Q: What does LAK with a full core hole on r²SCAN geometries give for an O atom (neighbours Ga at 1.83 Å (which has 4 O), Ga at 1.87 Å (4 O), In at 2.16 Å (5 O); 2.41 Å from the defect) at an O vacancy (charge +2; the missing O was bonded to 3 In and 1 Ga; nearest metals In at 2.2 Å, In at 2.3 Å, Ga at 2.3 Å, In at 2.7 Å and In at 3.4 Å) in melt-quenched amorphous InGaZnO4 (quench rate 270 K/ps) (broadened by 1 eV, energy scale aligned to the experimental peak of ZnO) (remark: not checked against measurements; a learned potential made the glass; the structure isn't a minimum in HSE06)?
A: The O K-edge absorption cross section at the 1st of 2 peaks is 1.25 Mb and the O K-edge absorption cross section at the 2nd of 2 peaks is 0.36 Mb.